BaTeO3 (P21/m) by HSE06 → energy given off on taking up CO2 1.54 eV per molecule